Relaxed structures from a DFT study of these cases:
- the reaction Al(SCH3)2* + F* + CH3SH(g) → Al(SCH3)3* + HF(g) at a top Al atom (originally bonded to 6 F) on α-AlF3(01-12) at its sixfold site
- the reaction Al(SCH3)3* → Al vacancy + Al(SCH3)3(g) at a top Al atom (originally bonded to 6 F) on α-AlF3(01-12) at its sixfold site
- the reaction Al* + 3 F* → Al vacancy + AlF3(g) at a top Al atom (originally bonded to 6 F) on α-AlF3(01-12) at its sixfold site
- the reaction Al* + 3 F* + 3 CH3SH(g) → Al vacancy + Al(SCH3)3(g) + 3 HF(g) at a top Al atom (originally bonded to 6 F) on α-AlF3(01-12) at its sixfold site
- the vacancy left by removing a top Al atom (originally bonded to 6 F) and 3 F on α-AlF3(01-12) at its sixfold site
- the etch reaction AlF3(s) + 3 CH3SH(g) → Al(SCH3)3(g) + 3 HF(g) of bulk AlF3 (R-3c)
- a top Al atom (originally bonded to 6 F) carrying 2 SCH3 (the surface has 2 F fewer) on α-AlF3(01-12) at its sixfold site
- a top Al atom (originally bonded to 6 F) carrying 3 SCH3 (the surface has 3 F fewer) on α-AlF3(01-12) at its sixfold site

They can include metastable forms and reference structures, such as a clean host or a free molecule. Learned potentials proposed many of the starting structures, and made any amorphous part.

A slab (Al48C3F141H9S3), relaxed in r2SCAN+rVV10 with the first 56 atoms held:
204
Lattice="13.872 0 0 0.5614 13.8607 0 0 0 30" pbc="T T F"
F 6.68 0.451 6
F 13.616 0.451 6.001
F 3.353 3.916 6
F 10.285 3.914 6.001
F 6.958 7.379 6.001
F 13.898 7.383 6
F 3.633 10.847 6
F 10.57 10.849 6
F 1.965 0.369 7.363
F 8.901 0.369 7.363
F 3.991 1.794 7.396
F 10.927 1.794 7.397
F 5.574 3.834 7.363
F 12.509 3.834 7.362
F 0.663 5.26 7.395
F 7.6 5.259 7.396
F 2.246 7.3 7.363
F 9.181 7.299 7.362
F 4.272 8.725 7.396
F 11.207 8.725 7.395
F 5.854 10.765 7.363
F 12.791 10.765 7.363
F 0.944 12.19 7.396
F 7.88 12.19 7.396
Al 0.153 0.141 7.579
Al 7.089 0.141 7.579
Al 3.762 3.606 7.579
Al 10.697 3.606 7.58
Al 0.434 7.072 7.579
Al 7.37 7.071 7.579
Al 4.042 10.536 7.579
Al 10.978 10.537 7.579
Al 3.605 0.18 7.966
Al 10.541 0.18 7.967
Al 0.277 3.646 7.966
Al 7.214 3.645 7.967
Al 3.886 7.111 7.966
Al 10.822 7.111 7.965
Al 0.559 10.576 7.966
Al 7.494 10.576 7.966
F 6.93 1.913 8.076
F 13.866 1.913 8.076
F 2.002 3.298 8.083
F 8.938 3.297 8.086
F 3.603 5.378 8.076
F 10.539 5.378 8.075
F 5.611 6.763 8.085
F 12.546 6.763 8.082
F 7.211 8.843 8.075
F 14.147 8.843 8.077
F 2.283 10.227 8.084
F 9.219 10.228 8.083
F 3.883 12.308 8.076
F 10.819 12.308 8.077
F 5.891 13.693 8.084
F 12.827 13.693 8.084
F 4.147 3.338 9.419
F 11.074 3.35 9.427
F 0.811 6.804 9.415
F 7.745 6.801 9.421
F 4.415 10.272 9.418
F 11.34 10.256 9.436
F 1.105 13.746 9.442
F 8.018 13.738 9.424
F 3.315 0.604 9.625
F 10.259 0.585 9.627
F 6.901 4.073 9.613
F 13.827 4.067 9.607
F 3.569 7.538 9.614
F 10.508 7.521 9.622
F 7.181 11.013 9.606
F 14.11 11.001 9.612
F 2.135 4.073 10.838
F 5.475 0.608 10.938
F 12.419 0.605 10.881
F 0.678 2.014 10.929
F 7.603 2.017 10.888
F 9.067 4.066 10.895
F 4.272 5.488 10.884
F 11.198 5.469 10.927
F 5.73 7.533 10.882
F 12.661 7.526 10.881
F 0.949 8.946 10.861
F 7.871 8.944 10.859
F 2.406 10.996 10.874
F 9.344 10.985 10.917
F 4.557 12.421 10.89
F 11.51 12.384 10.862
Al 7.237 0.27 11.149
Al 3.879 3.746 11.13
Al 0.546 7.214 11.125
Al 7.484 7.209 11.134
Al 4.152 10.679 11.131
Al 0.271 0.272 11.179
Al 10.819 3.717 11.152
Al 11.102 10.676 11.166
Al 7.35 3.747 11.34
Al 0.419 3.756 11.323
Al 4.016 7.217 11.348
Al 0.688 10.674 11.34
Al 7.616 10.677 11.325
Al 10.717 0.248 11.407
Al 3.752 0.286 11.369
Al 10.952 7.206 11.363
F 10.432 2.032 11.609
F 3.494 2.05 11.621
F 5.594 3.428 11.606
F 12.545 3.421 11.609
F 7.095 5.513 11.607
F 14.03 5.521 11.586
F 2.262 6.892 11.612
F 9.197 6.893 11.618
F 3.761 8.98 11.615
F 10.71 8.969 11.644
F 5.861 10.347 11.58
F 12.819 10.327 11.615
F 7.371 12.437 11.61
F 14.326 12.426 11.616
F 2.562 13.823 11.643
F 9.499 13.79 11.59
F 7.022 0.723 12.913
F 10.517 4.123 12.918
F 3.565 4.206 12.87
F 7.187 7.667 12.877
F 14.102 7.686 12.859
F 3.862 11.151 12.872
F 10.836 11.153 12.929
F 13.833 0.682 12.954
F 0.863 3.558 13.019
F 7.929 10.374 13.031
F 4.151 0.025 13.102
F 7.723 3.488 13.058
F 4.403 6.947 13.069
F 11.32 6.908 13.095
F 1.079 10.375 13.056
F 11.652 13.833 13.056
F 12.652 4.118 14.331
F 5.711 4.131 14.402
F 0.975 5.645 14.361
F 7.853 5.605 14.426
F 2.396 7.606 14.415
F 11.566 9.016 14.419
F 4.565 9.082 14.409
F 6.008 11.054 14.436
F 12.932 11.065 14.443
F 1.164 12.522 14.361
F 8.225 12.516 14.361
F 2.166 0.606 14.511
F 4.273 2.154 14.468
Al 3.976 3.897 14.519
Al 7.574 7.34 14.528
Al 0.654 7.369 14.5
F 9.325 7.533 14.497
Al 4.268 10.816 14.516
Al 0.431 0.426 14.62
Al 7.371 0.387 14.572
Al 10.921 3.875 14.58
Al 11.188 10.727 14.583
F 11.221 2.145 14.847
Al 0.561 3.93 14.822
Al 3.933 0.388 14.949
F 9.107 0.643 14.855
F 0.305 2.172 14.937
Al 7.464 3.863 14.882
Al 4.157 7.342 14.905
Al 11.115 7.306 14.934
F 9.493 10.226 14.85
Al 0.831 10.791 14.874
Al 7.772 10.757 14.856
F 5.736 0.051 15.12
F 7.142 2.07 15.064
F 2.356 3.598 15.108
F 9.253 3.575 15.062
F 3.84 5.546 15.125
F 5.945 6.995 15.096
F 12.921 6.977 15.098
F 0.497 8.996 15.109
F 7.381 8.972 15.13
F 2.637 10.486 15.057
F 10.806 5.51 15.201
F 4.153 12.449 15.16
Al 10.7 0.666 15.855
S 10.747 12.263 16.226
S 12.959 0.139 16.438
F 0.218 4.329 16.411
F 3.688 0.789 16.55
F 7.178 4.209 16.49
F 3.869 7.764 16.49
F 10.871 7.766 16.519
F 0.629 11.106 16.501
F 7.58 11.201 16.451
H 13.175 2.464 17.227
H 8.1 0.225 17.467
H 7.73 1.993 17.473
H 12.675 11.472 17.494
C 13.469 1.481 17.576
H 0.679 1.44 17.683
C 11.631 11.678 17.711
S 10.113 1.599 17.764
C 8.332 1.199 17.908
H 11.105 10.789 18.053
H 11.537 12.475 18.447
H 12.992 1.254 18.526
H 8.107 1.132 18.97
